formula, case, method, remark, result
amorphous In-Ga-O with In:Ga = 1:2, "O atom (bonded to 3 Ga; 3.04 Å from the defect) at an O vacancy holding one H (charge -1; as H on metal; the missing O was bonded to 1 In and 2 Ga; nearest metals Ga at 1.7 Å, Ga at 1.9 Å, In at 2.2 Å, In at 3.2 Å and Ga at 3.5 Å)", HSE06 on r2SCAN geometries, "such values missed their lab check; a learned potential made the glass; the structure isn't a minimum in HSE06; metals trap two of the electrons, and in HSE06 such forms are almost never as stable as charge +1", ¹⁷O quadrupole coupling constant (C_Q) 6.58 MHz
amorphous In-Zn-O with In:Zn = 5:1, "O atom (bonded to 3 In and 1 Zn; 3.80 Å from the defect) at an O vacancy (charge +2; the missing O was bonded to 1 In and 2 Zn; nearest metals Zn at 2.0 Å, Zn at 2.1 Å, In at 2.3 Å, Zn at 3.2 Å and In at 3.6 Å)", DFT (r2SCAN), such values missed their lab check; a learned potential made the glass, ¹⁷O quadrupole coupling constant (C_Q) -1.65 MHz; asymmetry parameter of the nuclear quadrupole interaction 0.62
amorphous In-Zn-O with In:Zn = 2:1, "O atom (bonded to 4 In and 1 Zn; to 3 In and 1 Zn without the defect; 2.90 Å from the defect) at an O vacancy with one H 3.8 Å away (charge -1; as H on metal; the missing O was bonded to 3 In and 1 Zn; the metals nearest to the vacant site are Zn at 1.8 Å, In at 1.8 Å, In at 2.2 Å, Zn at 2.9 Å and In at 3.2 Å)", LAK on r2SCAN geometries, "such values missed their lab check; a learned potential made the glass; it may ionize in a larger cell; metals trap two of the electrons, and in HSE06 such forms are almost never as stable as charge +1", ¹⁷O quadrupole coupling constant (C_Q) -1.85 MHz
amorphous Ga-Zn oxide (Ga:Zn = 1:5), "O atom (bonded to 4 Zn; 3.58 Å from the defect) at interstitial H (charge +1; as a hydroxyl; nearest metals Zn at 2.5 Å, Zn at 2.5 Å, Ga at 2.7 Å, Zn at 2.9 Å and Zn at 3.3 Å)", LAK on r2SCAN geometries, such values missed their lab check; a learned potential made the glass, ¹⁷O quadrupole coupling constant (C_Q) 2.54 MHz
amorphous In-Ga-Zn oxide (In:Ga:Zn = 1:2:1), "O atom (bonded to 1 In, 1 Ga and 1 Zn; 3.22 Å from the defect) at an O vacancy holding one H (charge -1; as H on metal; the missing O was bonded to 1 In and 2 Ga; nearest metals Ga at 1.9 Å, Ga at 1.9 Å, Zn at 3.0 Å, Ga at 3.1 Å and Ga at 3.2 Å)", LAK on r2SCAN geometries, "such values missed their lab check; a learned potential made the glass; it may ionize in a larger cell; metals trap two of the electrons, and in HSE06 such forms are almost never as stable as charge +1; includes a lasting rearrangement of the glass", ¹⁷O quadrupole coupling constant (C_Q) 6.02 MHz
amorphous In-Ga-Zn oxide (In:Ga:Zn = 1:1:2), "O atom (bonded to 1 In, 1 Ga and 1 Zn; 3.33 Å from the defect) at an O vacancy holding one H (charge -1; as H on metal; the missing O was bonded to 1 In, 1 Ga and 2 Zn; nearest metals In at 1.7 Å, Zn at 2.1 Å, Zn at 2.2 Å, Ga at 2.6 Å and Ga at 3.5 Å)", HSE06 on r2SCAN geometries, "such values missed their lab check; a learned potential made the glass; metals trap two of the electrons, and in HSE06 such forms are almost never as stable as charge +1", ¹⁷O quadrupole coupling constant (C_Q) -3.47 MHz
amorphous In-Ga-Zn-O (In:Ga:Zn = 4:1:1), "O atom (bonded to 3 In and 1 Ga; 3.26 Å from the defect) at an O vacancy (charge 0; the missing O was bonded to 2 In and 1 Ga; nearest metals In at 1.3 Å, In at 1.9 Å, Ga at 2.6 Å, Zn at 3.1 Å and In at 3.9 Å)", LAK on r2SCAN geometries, such values missed their lab check; a learned potential made the glass, ¹⁷O quadrupole coupling constant (C_Q) -1.76 MHz
amorphous Ga-Zn oxide (Ga:Zn = 1:2), "O atom (bonded to 2 Ga and 1 Zn at 1.83 to 2.05 Å), defect-free, quenched sample 5", r2SCAN with semicore states, such values missed their lab check; a learned potential made the glass, ¹⁷O quadrupole coupling constant (C_Q) 4.56 MHz
amorphous In-Ga-O with In:Ga = 1:1, "O atom (bonded to 4 In; to 2 In and 1 Ga without the defect; 2.53 Å from the defect) at interstitial H (charge -1; as H on metal; nearest metals Ga at 1.8 Å, In at 1.9 Å, In at 3.0 Å, In at 3.6 Å and In at 3.7 Å)", LAK on r2SCAN geometries, "such values missed their lab check; a learned potential made the glass; usually not the lowest form at this charge; includes a lasting rearrangement of the glass; the sign means little, as η is near 1", ¹⁷O quadrupole coupling constant (C_Q) -1.11 MHz
amorphous In-Ga-Zn-O (In:Ga:Zn = 1:4:1), "O atom (bonded to 1 In and 2 Ga; 3.69 Å from the defect) at interstitial H (charge -1; as H on metal; nearest metals Ga at 1.8 Å, In at 1.9 Å, Ga at 2.2 Å, Ga at 3.2 Å and Ga at 3.3 Å)", HSE06 on r2SCAN geometries, such values missed their lab check; a learned potential made the glass; usually not the lowest form at this charge; includes a lasting rearrangement of the glass, ¹⁷O quadrupole coupling constant (C_Q) 4.17 MHz
amorphous In-Ga-Zn-O (In:Ga:Zn = 3:2:1), "O atom (bonded to 3 In and 1 Zn; to 3 In and 2 Zn without the defect; 2.19 Å from the defect) at an O vacancy holding one H (charge +1; as H on metal; the missing O was bonded to 2 In, 1 Ga and 1 Zn; nearest metals Ga at 1.8 Å, Zn at 2.1 Å, In at 2.2 Å, In at 2.5 Å and In at 3.4 Å)", HSE06 on r2SCAN geometries, such values missed their lab check; a learned potential made the glass, ¹⁷O quadrupole coupling constant (C_Q) -3.61 MHz
amorphous In-Ga-Zn-O (In:Ga:Zn = 10:1:1), "O atom (bonded to 4 In at 2.09 to 2.39 Å), defect-free quenched configuration #7", LAK on r2SCAN geometries, such values missed their lab check; a learned potential made the glass, ¹⁷O quadrupole coupling constant (C_Q) -1.66 MHz
amorphous In-Ga-Zn-O (In:Ga:Zn = 2:1:3), "O atom (bonded to 2 In and 1 Ga at 1.87 to 2.21 Å), defect-free quenched configuration #6", r2SCAN with semicore states, such values missed their lab check; a learned potential made the glass, ¹⁷O quadrupole coupling constant (C_Q) 4.96 MHz
amorphous In-Zn-O with In:Zn = 1:1, "O atom (bonded to 1 In and 2 Zn; 3.45 Å from the defect) at interstitial H (charge +1; as a hydroxyl; nearest metals In at 2.4 Å, Zn at 2.4 Å, In at 2.7 Å, Zn at 2.7 Å and In at 2.7 Å)", DFT (r2SCAN), such values missed their lab check; a learned potential made the glass, ¹⁷O quadrupole coupling constant (C_Q) -4.17 MHz; asymmetry parameter of the nuclear quadrupole interaction 0.40
amorphous In-Zn-O with In:Zn = 1:2, "O atom (bonded to 2 In and 2 Zn at 2.04 to 2.13 Å), defect-free quenched configuration #6", LAK on r2SCAN geometries, "such values missed their lab check; a learned potential made the glass; the sign means little, as η is near 1", ¹⁷O quadrupole coupling constant (C_Q) -1.82 MHz
amorphous form of Ga2O3, "O atom (bonded to 3 Ga; 3.96 Å from the defect) at an O vacancy holding one H (charge +1; as H on metal; the missing O was bonded to 3 Ga; nearest metals Ga at 2.0 Å, Ga at 2.0 Å, Ga at 2.2 Å, Ga at 3.1 Å and Ga at 3.3 Å)", DFT (r2SCAN), such values missed their lab check; a learned potential made the glass, ¹⁷O quadrupole coupling constant (C_Q) 5.78 MHz; asymmetry parameter of the nuclear quadrupole interaction 0.09